At the r2SCAN+rVV10 level, the (101̄4) rhombohedral Sr₂TeSe surface (R3̄m) shows a valence band maximum below the vacuum level of 4.58 eV.